{"formula": "acetic acid adsorbed on α-cristobalite SiO2(101) with 2.4 OSiMe3 and 2.4 OH per nm²", "case": "molecular adsorbate, areal density 0.61 nm⁻²", "xc": "RPBE-D3//r2SCAN+rVV10", "remark": "not checked against measurements; distant slab atoms move, so it may depend on the cell's size; one of several forms of this termination; at best metastable, as a reacted form is lower in r2SCAN+rVV10", "ΔE_ads (negative means binding) [eV]": -0.65}
{"formula": "H₂O₂(ads) on bare monoclinic-phase HfO₂(-111)", "case": "molecular adsorbate, areal density 0.76 nm⁻²", "xc": "rev-vdW-DF2//r2SCAN+rVV10", "remark": "at best metastable, as a reacted form is lower in r2SCAN+rVV10", "ΔE_ads (negative means binding) [eV]": -1.39}